When Fe7Ru (No. 229) is calculated with PBEsol, the density of states within about 0.2 eV of the Fermi level is 1.030 states/eV per atom, the spin polarisation near the Fermi level is 42.30 % and the largest spin moment on one atom is 2.333 μB.
We ran PBEsol on MnPtTe2 (No. 44) (+2.4% biaxial strain in the (001) plane) and found that its density of states within about 0.2 eV of the Fermi level is 0.628 states/eV per atom, its spin polarisation near the Fermi level is -15.42 %, its largest spin moment on one atom is 3.529 μB, its energy relative to the unstrained cell is 7.459 meV/atom and its mean in-plane stress, positive in tension is 2.349 GPa.
When CuPt7 (No. 225) (-1% uniaxial strain along [110]) is calculated with PBEsol, the density of states within about 0.2 eV of the Fermi level is 1.193 states/eV per atom, the energy relative to the unstrained cell is 1.207 meV/atom and the uniaxial stress, positive in tension is -2.785 GPa.
We ran PBEsol on ordered CdSe0.5Te0.5 (No. 166) (+2.4% uniaxial strain along [0001], other dimensions held) and found that its density of states within about 0.2 eV of the Fermi level is 0.317 states/eV per atom, its mean Fermi velocity is 4.959 10⁵ m/s, its energy relative to the unstrained cell is 3.925 meV/atom and its uniaxial stress, positive in tension is 2.145 GPa.